1. BiMnO₃ (space group No. 221): r2SCAN+rVV10 volume 12 Å³ per atom